Simulation summary

water-induced Si–N bond scission in aqueous Si(OH)3-NHBH2 (a molecular model of SiBN), model with 3 extra explicit waters, reacting associatively in pure water
functional: ωB97M-V/SMD//B3LYP-D4
remark: this method missed its lab check; the change with temperature is unreliable; ωB97M-V's Si-N barriers are far below those from measured etch rates
activation free energy at 80 °C (largest rise from the reactants or any earlier minimum): 122.0 kJ/mol
base-10 logarithm of the per-bond Eyring rate (s⁻¹) in neat water at 80 °C: -5.2
activation free energy at 160 °C (largest rise from the reactants or any earlier minimum): 136.9 kJ/mol
base-10 logarithm of the per-bond Eyring rate (s⁻¹) in neat water at 160 °C: -3.5

dissociative electron capture by gaseous CClBrI to give CBrI⁻ and atomic chlorine
functional: r2SCAN-D4//ωB97X-D3(BJ)
remark: not checked against measurements
thermodynamic threshold energy at 0 K: 0.92 eV

Cu (Fm-3m), B-H pair (interstitial B and interstitial H), 108-site supercell
functional: PBEsol on rescaled r2SCAN geometries
remark: not checked against measurements; the lone B has another site of nearly the same energy
binding energy of the lowest-energy configuration found (positive = attractive): 0.011 eV

CuAl2 (I4/mcm), Si on Cu's site
functional: r²SCAN
remark: not checked against measurements
formation energy above that of the most favorable Si site, at the Cu-rich extreme where the formation energy of a native defect falls to zero: 0.93 eV
formation energy above that of the most favorable Si site, at the Al-rich extreme where the formation energy of a native defect falls to zero: 0.00 eV
ΔEf relative to the most stable Si site (midpoint chemical potentials): 0.26 eV